Calculated properties

* BiClS2Zn (space group C2/m, monoclinic): r2SCAN density 5.708 g/cm³, mean distance to the nearest neighbour 2.525 Å, lattice constant a 12.37 Å, lattice constant b 3.877 Å, lattice constant c 9.075 Å, β of the conventional cell 91.41 °
* Be2CdHgTe4 (space group P3m1, trigonal): HSE06 density 6.122 g/cm³, mean distance to the nearest neighbour 2.579 Å, lattice constant a 4.271 Å, lattice constant c 14.44 Å, mean distance from the Be site to its 4 nearest neighbours 2.540 Å
* AlInY3Zn (space group I4/mmm, tetragonal): r2SCAN density 5.420 g/cm³, mean distance to the nearest neighbour 3.137 Å, lattice constant a 5.092 Å, lattice constant c 22.40 Å, mean distance from Al to its 8 nearest neighbours 3.196 Å, mean distance from In to its 8 nearest neighbours 3.196 Å
* Ba2Mg2P2O (space group I4/mmm): r2SCAN density 4.239 g/cm³, mean distance to the nearest neighbour 2.522 Å, lattice constant a 4.336 Å, lattice constant c 16.72 Å, mean distance from the Mg site to its 2 nearest neighbours 2.168 Å
* OTiY3 (space group Pm-3m, cubic): r2SCAN density 4.884 g/cm³, mean distance to the nearest neighbour 2.613 Å, lattice constant a 4.826 Å, mean distance from the Ti site to its 12 nearest neighbours 3.413 Å
* AlBi3Ga3P (space group Pmm2, orthorhombic): r2SCAN density 6.481 g/cm³, mean distance to the nearest neighbour 2.564 Å, lattice constant a 4.310 Å, lattice constant b 8.680 Å, lattice constant c 6.123 Å, mean distance from Bi to its 4 nearest neighbours 2.727 Å
* Al2BaSe4 (space group Cccm, orthorhombic): r2SCAN density 4.112 g/cm³, mean distance to the nearest neighbour 2.535 Å, lattice constant a 6.213 Å, lattice constant b 11.46 Å, lattice constant c 11.50 Å, mean distance from the Se site to its 2 nearest neighbours 2.402 Å [observed: Al2BaSe4 (P4/nnc): density = 4.18 g/cm³ (directly measured density)]
* NiTi3 (space group Pm-3n, cubic): r2SCAN density 5.651 g/cm³, mean distance to the nearest neighbour 2.531 Å, lattice constant a 4.917 Å, mean distance from the Ti site to its 14 nearest neighbours 2.857 Å
* MgAt2 (space group P42/nmc): HSE06+D3 density 5.498 g/cm³, mean distance to the nearest neighbour 2.834 Å, lattice constant a 4.435 Å, lattice constant c 13.64 Å, mean distance from the Mg site to its 4 nearest neighbours 2.834 Å
* B4TiY (space group Pmmm, orthorhombic): r2SCAN density 4.806 g/cm³, mean distance to the nearest neighbour 2.018 Å, mean distance from Y to its 12 nearest neighbours 2.604 Å, mean distance from Ti to its 12 nearest neighbours 2.505 Å
* Cs6OSe2 (space group P-3m1, trigonal): r2SCAN density 4.632 g/cm³, mean distance to the nearest neighbour 3.027 Å, lattice constant a 8.038 Å, lattice constant c 6.224 Å, mean distance from the Se site to its 12 nearest neighbours 3.920 Å
* ordered Al0.5Ga0.5N (space group P4/nmm, tetragonal), SL with (m, n) = (4, 4): r2SCAN density 5.859 g/cm³, mean distance to the nearest neighbour 2.025 Å, lattice constant a 2.921 Å, lattice constant c 16.57 Å, mean distance from Al to its 6 nearest neighbours 2.045 Å, mean distance from Ga to its 6 nearest neighbours 2.090 Å
* Fr2AsOCl4F (space group I4mm), -2.4% uniaxial strain along [001]: HSE06 density 4.185 g/cm³, mean distance to the nearest neighbour 2.421 Å, shortest distance from O to its first shell of neighbours 1.648 Å, longest distance from O to its first shell of neighbours 1.648 Å
* CrFeMn2Ta2 (space group C2/m, monoclinic): r2SCAN (remark: doubtful) density 11.74 g/cm³, mean distance to the nearest neighbour 2.547 Å, lattice constant a 8.304 Å, lattice constant b 4.959 Å, lattice constant c 4.834 Å, β of the conventional cell 124.6 °
* Ga4InP3Sb2 (space group R3m, rhombohedral): r2SCAN density 4.908 g/cm³, mean distance to the nearest neighbour 2.465 Å, lattice constant a 4.116 Å, lattice constant c 50.52 Å, mean distance from the P site to its 4 nearest neighbours 2.479 Å
* Fr2Ag3Cl5 (space group C2/m): HSE06 density 4.973 g/cm³, mean distance to the nearest neighbour 2.820 Å, lattice constant a 15.60 Å, lattice constant b 4.455 Å, lattice constant c 9.989 Å, β of the conventional cell 114.3 °
* Ca2O6SbY (space group R3, rhombohedral): r2SCAN density 4.773 g/cm³, mean distance to the nearest neighbour 2.083 Å, lattice constant a 5.688 Å, lattice constant c 14.41 Å, mean distance from the Ca site to its 3 nearest neighbours 2.333 Å
* Ge2Nb2TaZr (space group P4mm, tetragonal): r2SCAN density 9.374 g/cm³, mean distance to the nearest neighbour 2.709 Å, lattice constant a 3.795 Å, lattice constant c 7.420 Å, mean distance from the Nb site to its 8 nearest neighbours 2.721 Å
* AlPt4Ta (space group F-43m, cubic): r2SCAN density 16.66 g/cm³, mean distance to the nearest neighbour 2.738 Å, lattice constant a 7.331 Å, mean distance from the Pt site to its 6 nearest neighbours 2.592 Å
* Au3Sb2Sn (space group I4/mmm, tetragonal): r2SCAN density 11.36 g/cm³, mean distance to the nearest neighbour 2.794 Å, lattice constant a 4.004 Å, lattice constant c 17.38 Å, mean distance from the Sn site to its 6 nearest neighbours 2.870 Å
* SeO2 (selenium dioxide) (space group P2_12_12_1, orthorhombic): r2SCAN density 4.034 g/cm³, mean distance to the nearest neighbour 1.676 Å, lattice constant a 4.350 Å, lattice constant c 8.084 Å, mean distance from the Se site to its 4 nearest neighbours 1.987 Å [observed: SeO2 (downeyite, P42/mbc): density = 4.161 g/cm³ (X-ray)]
* GeOPb3 (space group Imma, orthorhombic): r2SCAN density 9.688 g/cm³, mean distance to the nearest neighbour 2.627 Å, lattice constant a 7.017 Å, lattice constant b 9.856 Å, lattice constant c 7.041 Å, mean distance from the Pb site to its 2 nearest neighbours 2.548 Å
* PSeCl (space group P21/m): rVV10 density 3.431 g/cm³, mean distance to the nearest neighbour 2.495 Å, lattice constant a 6.087 Å, lattice constant b 3.663 Å, lattice constant c 6.313 Å, β of the conventional cell 91.02 °
* SbTeZn (space group Pmn2_1, orthorhombic): r2SCAN density 6.514 g/cm³, mean distance to the nearest neighbour 2.777 Å, lattice constant a 3.959 Å, lattice constant b 5.749 Å, lattice constant c 7.051 Å, mean distance from the Zn site to its 6 nearest neighbours 2.832 Å